RPBE at r²SCAN's lattice gives Sn on Si's site next to interstitial O in α-quartz SiO2 (space group P3221) (charge 0, C1 symmetry, local vibrational mode: the only one, in a phonon gap) (remark: its lab check passed, but had no case like this) a harmonic vibrational wavenumber of 886 cm-1.
r²SCAN+rVV10 gives the band of the Si-H stretch of SiH bonded to three Si (one mode per cell) at the reacting site after the step Si2H6(g) → Si2H5* + H* (at the two atoms of one dimer (bare Si and bare Si)) on Si(001)-2×1 with adsorbed H on all spectator sites (slab model with a cell area of 2.4 nm²) (remark: the product may have lower forms) an ω_harm of 2154 cm-1, an anharmonic vibrational frequency in the Morse approximation of 2074 cm-1 and a harmonic wavenumber ν̃ of the deuterated analogue (D instead of H) of 1549 cm-1.
PBEsol predicts that the band of the antisymmetric Si-H stretch of SiH2 bonded to I and N (one mode per cell) at the reacting site after the step N-H* + SiH2I2 → N-SiH2I* + HI on β-Si3N4(0001) with NH2 and NH coverages of 6.0 and 6.0 nm⁻² (slab model with a cell area of 1.5 nm²) (remark: such values missed their lab check in r2SCAN+rVV10; the product may have lower forms) has an ω_harm of 2165 cm-1.
PBEsol at r²SCAN's lattice predicts that an oxygen self-interstitial next to an oxygen self-interstitial in sapphire (Al2O3) (charge 0, C2 symmetry, local vibrational mode: the highest of 4 found about its light atoms) (remark: its lab check passed, but had no case like this; the structure may be metastable in r2SCAN) has a harmonic vibrational wavenumber of 1223 cm-1.